{"formula": "aqueous cleavage of the Si-O bond of Si(C(CH₃)₃)(OH)₂-OSiH₃ (a cluster model of a low-k film or a silane's monolayer) by HF with H₃O⁺", "case": "with 3 extra water molecules treated explicitly, 1 mol L⁻¹ preassembled etchant, via an associative pathway", "xc": "PBE0-D3(BJ)/SMD//B3LYP-D4", "remark": "this method missed its lab check", "largest free energy barrier at 25 °C measured from the reactants or any preceding minimum [kJ mol⁻¹]": 79.0, "log₁₀(k_TST/s⁻¹) per bond (25 °C, [preassociated etchant] = 1 M)": -1.1}
{"formula": "aqueous oxidation of the Si-P bond of SiH2(OH)-PH2 (a cluster model of phosphorus-doped silicon) by H2O2", "case": "3 further explicit waters, etchant at 1 mol/L, a second alternative to the lowest path found, multistep oxidation", "xc": "DLPNO-CCSD(T)/CBS//B3LYP-D4 plus ωB97M-V/SMD solvation", "remark": "this method missed its lab check", "largest free energy barrier at 25 °C measured from the reactants or any preceding minimum [kJ mol⁻¹]": 109.9}
{"formula": "aqueous cleavage of the Ge-Ge bond of GeH2-Ge on an edge of a ten-atom cage cut from germanium and capped with H, as on a (100) face (a cluster model of germanium) by HF", "case": "plus 3 explicit H2O, etchant conc. 1 M, proceeding directly with no adduct on a path other than the lowest found", "xc": "ωB97M-V/SMD//B3LYP-D4", "remark": "this method missed its lab check; ωB97M-V's barriers for Ge and SiGe are far above those from measured etch rates", "largest free energy barrier at 25 °C measured from the reactants or any preceding minimum [kJ mol⁻¹]": 166.4}
{"formula": "Si-C scission of Si(OH)₃-C₆H₅ by F⁻ in water, modelling a low-k film before or after plasma exposure", "case": "explicit solvation by 3 further H2O, 1 mol dm⁻³ etchant, by an associative mechanism", "xc": "ωB97M-V/SMD//B3LYP-D4", "remark": "this method missed its lab check", "largest free energy barrier at 25 °C measured from the reactants or any preceding minimum [kJ mol⁻¹]": 135.9, "common logarithm of the transition-state theory (TST) rate per bond per second in 1 molar etchant at 25 °C": -11.0, "log10 of the bimolecular Eyring rate constant per bond (L mol⁻¹ s⁻¹, 25 °C, dilute limit)": -11.0}
{"formula": "cleavage of the Si–O bond by aqueous OH⁻ in the Si(OSiH₃)F₂-OSiH₃ cluster model of SiO₂", "case": "explicit solvation by 2 further H2O, 1 mol dm⁻³ etchant, by an associative mechanism", "xc": "r2SCAN-D4/SMD//B3LYP-D4", "remark": "this method missed its lab check", "largest free energy barrier at 25 °C measured from the reactants or any preceding minimum [kJ mol⁻¹]": 53.1, "common logarithm of the transition-state theory (TST) rate per bond per second in 1 molar etchant at 25 °C": 3.5}
{"formula": "Si-C cleavage by HF(aq) in Si(OH)₃-CH₂SiH₃ (cluster model for SiC or SiCO)", "case": "6 additional explicit waters, etchant concentration 1 mol/L, associative mechanism, alternative to the lowest-energy path located", "xc": "ωB97M-V/SMD//B3LYP-D4", "remark": "this method missed its lab check", "largest free energy barrier at 25 °C measured from the reactants or any preceding minimum [kJ mol⁻¹]": 171.8}
{"formula": "the aqueous cleavage of the Si-O bond of Si(OH)2-O in the ring Si(OH)2O(SiH2O)4 (a cluster model of SiO2) by HF2⁻", "case": "3 further explicit waters, etchant at 1 mol/L, associative path", "xc": "r2SCAN-D4/SMD//B3LYP-D4", "remark": "this method missed its lab check; rough, as its top isn't a saddle", "largest free energy barrier at 25 °C measured from the reactants or any preceding minimum [kJ mol⁻¹]": 40.1, "common logarithm of the transition-state theory (TST) rate per bond per second in 1 molar etchant at 25 °C": 5.8}
{"formula": "H₃PO₄-assisted Si(OH)₃-NHSi(NH₂)₃ + H2O reaction (aqueous Si–N cleavage, silicon nitride cluster model)", "case": "3 additional explicit waters, etchant concentration 1 mol/L, associative mechanism, alternative to the lowest-energy path located", "xc": "r2SCAN-D4/SMD//B3LYP-D4", "remark": "this method missed its lab check; ωB97M-V's Si-N barriers are far below those from measured etch rates", "largest free energy barrier at 25 °C measured from the reactants or any preceding minimum [kJ mol⁻¹]": 71.7}
{"formula": "cleavage of the Al–As bond by aqueous OH⁻ in the AlCl₂(H₂O)-AsH₂ cluster model of AlAs", "case": "3 extra explicit H2O, [etchant] = 1 M, hydrolysis pathway", "xc": "PBE0-D3(BJ)/SMD//B3LYP-D4", "remark": "this method missed its lab check; the metal has fewer neighbors than in many solids, so may react far more easily than its film; the metal may hold too few waters; ωB97M-V's barriers on metals are below measured ones", "largest free energy barrier at 25 °C measured from the reactants or any preceding minimum [kJ mol⁻¹]": 43.1, "common logarithm of the transition-state theory (TST) rate per bond per second in 1 molar etchant at 25 °C": 5.2}
{"formula": "cleavage of the Ge-H bond of GeH(SiH₃)₂-H (a cluster model of SiGe) by HF₂⁻ with NH₄⁺ in aqueous solution", "case": "1 M pre-complexed etchant, +3 explicit H2O, direct reaction, no adduct formed", "xc": "r2SCAN-D4/SMD//B3LYP-D4", "remark": "this method missed its lab check; ωB97M-V's barriers for Ge and SiGe are far above those from measured etch rates", "largest free energy barrier at 25 °C measured from the reactants or any preceding minimum [kJ mol⁻¹]": 119.6, "log₁₀(k_TST/s⁻¹) per bond (25 °C, [preassociated etchant] = 1 M)": -8.2}
{"formula": "the aqueous cleavage of the Si-Cl bond of Si(SiH3)3-Cl (a cluster model of silicon after a halogen's etch) by HO2⁻ (keeping its O-O bond)", "case": "3 further explicit waters, etchant at 1 mol/L, an alternative to the lowest path found, associative path", "xc": "LC-ωPBE-D3(BJ)/SMD//B3LYP-D4", "remark": "this method missed its lab check; rough, as a constrained structure stands in for a saddle", "largest free energy barrier at 25 °C measured from the reactants or any preceding minimum [kJ mol⁻¹]": 26.4}
{"formula": "aqueous cleavage of the Si-C bond of SiF3-CH2SiH3 (a cluster model of SiC or SiCO) by water (helped by NH3)", "case": "explicit solvation by 3 further H2O, 1 mol dm⁻³ etchant, by an associative mechanism", "xc": "LC-ωPBE-D3(BJ)/SMD//B3LYP-D4", "remark": "this method missed its lab check", "largest free energy barrier at 25 °C measured from the reactants or any preceding minimum [kJ mol⁻¹]": 135.2, "common logarithm of the transition-state theory (TST) rate per bond per second in 1 molar etchant at 25 °C": -10.9}
{"formula": "the aqueous cleavage of the Si-Si bond of Si(SiH3)F2-SiH3 (a cluster model of silicon) by OH⁻", "case": "1 further explicit water, etchant at 1 mol/L, an alternative to the lowest path found, associative path", "xc": "r2SCAN-D4/SMD//B3LYP-D4", "remark": "this method missed its lab check; rough, as a constrained structure stands in for a saddle; with so few waters the barrier may be far off", "largest free energy barrier at 25 °C measured from the reactants or any preceding minimum [kJ mol⁻¹]": 39.2}
{"formula": "aqueous Ge(OH)-OGeOH + HF reaction (Ge–O cleavage, GeO cluster model)", "case": "explicit solvation by 3 further H2O, 1 mol dm⁻³ etchant, by an associative mechanism", "xc": "LC-ωPBE-D3(BJ)/SMD//B3LYP-D4", "remark": "this method missed its lab check; rough, as its top isn't a saddle", "largest free energy barrier at 25 °C measured from the reactants or any preceding minimum [kJ mol⁻¹]": 25.1, "common logarithm of the transition-state theory (TST) rate per bond per second in 1 molar etchant at 25 °C": 8.4}
{"formula": "aqueous Si-Br scission on post-halogen-etch Si (Si(SiH₃)₃-Br cluster) with F⁻ as the attacking species", "case": "explicit solvation by 3 further H2O, 1 mol dm⁻³ etchant, by an associative mechanism", "xc": "DLPNO-CCSD(T)/CBS//B3LYP-D4 plus ωB97M-V/SMD solvation", "remark": "this method missed its lab check; rough, as its top isn't a saddle", "largest free energy barrier at 25 °C measured from the reactants or any preceding minimum [kJ mol⁻¹]": 40.6, "common logarithm of the transition-state theory (TST) rate per bond per second in 1 molar etchant at 25 °C": 5.7}
{"formula": "aqueous etching of the Hf–O linkage of the cluster Hf(OH)₃-OTi(OH)₃, a model of doped or mixed HfO₂, by H₃PO₄", "case": "extra explicit H2O: 3, etchant: 1 mol/L, path: alternative to lowest found, mechanism: metal binds incoming group first", "xc": "LC-ωPBE-D3(BJ)/SMD//B3LYP-D4", "remark": "this method missed its lab check; the metal has fewer neighbors than in many solids, so may react far more easily than its film; the metal may hold too few waters; ωB97M-V's barriers on metals are below measured ones; forms with a further bridge, which can be much lower, were left out", "largest free energy barrier at 25 °C measured from the reactants or any preceding minimum [kJ mol⁻¹]": 68.8}
{"formula": "the aqueous cleavage of the W-O bond of WO2(OH)-OWO2OH (a cluster model of WO3) by HF2⁻", "case": "6 further explicit waters, etchant at 1 mol/L, a path on which the metal first binds the new group", "xc": "ωB97M-V/C-PCM//B3LYP-D4", "remark": "this method missed its lab check; the metal has fewer neighbors than in many solids, so may react far more easily than its film; the metal may hold too few waters; ωB97M-V's barriers on metals are below measured ones; forms with a further bridge, which can be much lower, were left out", "largest free energy barrier at 25 °C measured from the reactants or any preceding minimum [kJ mol⁻¹]": 65.9, "common logarithm of the transition-state theory (TST) rate per bond per second in 1 molar etchant at 25 °C": 1.2}
{"formula": "aqueous-phase attack of the H₂F₃⁻ ion that cleaves the Si–N bond of Si(NHSiH₃)₂(NH₂)-NH₂ (a cluster representing silicon nitride)", "case": "+3 explicit H2O, 1 M etchant, associative route, 2nd alternative to the lowest route found", "xc": "LC-ωPBE-D3(BJ)/SMD//B3LYP-D4", "remark": "this method missed its lab check; ωB97M-V's Si-N barriers are far below those from measured etch rates", "largest free energy barrier at 25 °C measured from the reactants or any preceding minimum [kJ mol⁻¹]": 39.7}
{"formula": "aqueous-phase attack of the HF₂⁻ ion that cleaves the Si–N bond of Si(NH₂)₂(OH)-NHSiH₃ (a cluster representing silicon nitride)", "case": "no further explicit waters, etchant at 1 mol/L, associative path", "xc": "PBE0-D3(BJ)/SMD//B3LYP-D4", "remark": "this method missed its lab check; probably overstates the barrier, as another protonated group would leave first; with so few waters the barrier may be far off; ωB97M-V's Si-N barriers are far below those from measured etch rates", "largest free energy barrier at 25 °C measured from the reactants or any preceding minimum [kJ mol⁻¹]": 74.8, "common logarithm of the transition-state theory (TST) rate per bond per second in 1 molar etchant at 25 °C": -0.3}
{"formula": "Si-N bond cleavage in Si(NH₂)₃-N(SiH₃)₂ (silicon nitride cluster model) by H₂O₂ in water, O-O bond of H₂O₂ retained", "case": "3 additional explicit waters, etchant concentration 1 mol/L, associative mechanism, alternative to the lowest-energy path located", "xc": "ωB97M-V/C-PCM//B3LYP-D4", "remark": "this method missed its lab check; ωB97M-V's Si-N barriers are far below those from measured etch rates", "largest free energy barrier at 25 °C measured from the reactants or any preceding minimum [kJ mol⁻¹]": 85.1}
{"formula": "the aqueous cleavage of the Ge-O bond of Ge(GeH3)(OH)2-OGeH3 (a cluster model of germanium's native oxide) by H3PO4", "case": "3 further explicit waters, etchant at 1 mol/L, associative path", "xc": "LC-ωPBE-D3(BJ)/SMD//B3LYP-D4", "remark": "this method missed its lab check", "largest free energy barrier at 25 °C measured from the reactants or any preceding minimum [kJ mol⁻¹]": 46.7, "common logarithm of the transition-state theory (TST) rate per bond per second in 1 molar etchant at 25 °C": 4.6}
{"formula": "oxidation of the In–P bond in the InP cluster model In(OH)₂(H₂O)-PH₂ by H₂O₂ in aqueous solution", "case": "1 extra explicit H2O, etchant concentration 1 mol/L, multi-step oxidative route", "xc": "PBE0-D3(BJ)/SMD//B3LYP-D4", "remark": "this method missed its lab check; the metal has fewer neighbors than in many solids, so may react far more easily than its film; the metal may hold too few waters; ωB97M-V's barriers on metals are below measured ones", "largest free energy barrier at 25 °C measured from the reactants or any preceding minimum [kJ mol⁻¹]": 109.8, "common logarithm of the transition-state theory (TST) rate per bond per second in 1 molar etchant at 25 °C": -6.4}
{"formula": "rupture of the Si–N linkage of SiF₃–N(SiH₃)₂ (a molecular model of silicon nitride) on reaction with the F⁻ ion in water", "case": "+1 explicit H₂O, etchant 1 mol/L, alternative associative pathway (not the lowest-barrier one found)", "xc": "PBE0-D3(BJ)/SMD//B3LYP-D4", "remark": "this method missed its lab check; rough, as a constrained structure stands in for a saddle; with so few waters the barrier may be far off; ωB97M-V's Si-N barriers are far below those from measured etch rates", "largest free energy barrier at 25 °C measured from the reactants or any preceding minimum [kJ mol⁻¹]": 73.9}
{"formula": "Zn-O cleavage step in wet etching of In, Ga, Zn or Sn oxide (e.g. IGZO or ITO) with aqueous HF (cluster model Zn(OH)(H₂O)₂-OIn(OH)₂(H₂O))", "case": "3 additional explicit water molecules, 1 M etchant, pathway in which the metal first binds the incoming group", "xc": "PBE0-D3(BJ)/SMD//B3LYP-D4", "remark": "this method missed its lab check; the metal has fewer neighbors than in many solids, so may react far more easily than its film; the metal may hold too few waters; ωB97M-V's barriers on metals are below measured ones; forms with a further bridge, which can be much lower, were left out", "largest free energy barrier at 25 °C measured from the reactants or any preceding minimum [kJ mol⁻¹]": 40.9, "common logarithm of the transition-state theory (TST) rate per bond per second in 1 molar etchant at 25 °C": 5.6}